{"formula": "Cr2TeO6", "sg": "P42/mnm", "xc": "Boltzmann equation in r2SCAN", "remark": "without scattering by spins", "κ_L,max/κ_L,min at 300 K (r2SCAN, BTE)": 1.33, "minimum principal component of κ_ph(300 K) from the BTE at the r²SCAN level [W/mK]": 36.83, "average lattice thermal conductivity at 300 K (r2SCAN) [W/mK]": 40.8}